Simulation summary

At the r2SCAN+rVV10 level, Ge(110)-H surface (one H on each top Ge atom) at an adsorbed HCl coverage of 2.2 per nm² (surface area of 1.36 nm² per cell) (remark: a rebuilt layer, which a real surface needn't reach; from a provisional projection) shows a H-Ge ICOHP (avg.), added H attached to 1 Ge of -6.02 eV and an ICOBI_avg (H–Ge) for added H with 1 H–Ge bonds of 0.93.